Computed values

## YS2 in C2/m
PBEsol results
mean electronic relative permittivity: 7.277
long-wavelength refractive index (mean over directions): 2.697

## Sr2LuBiO6 in Fm-3m
LDA results
mean electronic relative permittivity: 4.665
long-wavelength refractive index (mean over directions): 2.160
birefringence (extraordinary less ordinary index): 0.000

## CsBeBr2Cl in Cmc21
EV93 results
mean electronic relative permittivity: 2.656
long-wavelength refractive index (mean over directions): 1.630

## Na2SnO3 in C2/c
r2SCAN results
mean electronic relative permittivity: 2.893
long-wavelength refractive index (mean over directions): 1.701

## ZnSe in P63mc
PBEsol results
remark: doubtful
mean electronic relative permittivity: 7.399
long-wavelength refractive index (mean over directions): 2.720
observed: ZnSe (F-43m): electronic permittivity = 6.1 (300 K), refractive index = 2.43 (below the gap)

## Mg3Zn3S2Te4 in Cm
PBEsol results
remark: doubtful
mean electronic relative permittivity: 6.652
long-wavelength refractive index (mean over directions): 2.579

## MgZnCd2S2Se2 in Pm
PBEsol results
remark: doubtful
mean electronic relative permittivity: 6.283
long-wavelength refractive index (mean over directions): 2.506

## Li2YSbTe2Se2 in P2/m
PBEsol results
remark: doubtful
mean electronic relative permittivity: 11.37
long-wavelength refractive index (mean over directions): 3.372

## Ga2TaAsO8 in Cmmm
EV93 results
mean electronic relative permittivity: 4.677
long-wavelength refractive index (mean over directions): 2.163

## Cd2Zn6S5Se3 in P3m1
PBEsol results
remark: doubtful
mean electronic relative permittivity: 6.790
mean lattice thermal conductivity at 300 K: 4.592 W/(m K)
lattice thermal conductivity across the c axis at 300 K: 5.341 W/(m K)
lattice thermal conductivity along the c axis at 300 K: 3.095 W/(m K)
mean lattice thermal conductivity at 300 K with a single isotope of each element: 4.733 W/(m K)
long-wavelength refractive index (mean over directions): 2.606

## K3Na3SbAs2H3 in R3
r2SCAN+D3(BJ)-ATM results
mean electronic relative permittivity: 4.777
long-wavelength refractive index (mean over directions): 2.186

## KCs2BP2 in I4/mmm
PBEsol results
remark: doubtful
mean electronic relative permittivity: 4.893
long-wavelength refractive index (mean over directions): 2.212